{"formula": "Na4Zr2TiO4(CO3)4", "sg": "C2/c", "xc": "HSE06", "calculated E_gap [eV]": 5.02}
{"formula": "C14H12MnNO3", "sg": "P-1", "xc": "r²SCAN+rVV10", "E above hull [meV atom⁻¹]": 242, "crystal binding energy relative to isolated atoms [eV/atom]": 5.13, "ρ_calc [g cm⁻³]": 1.62}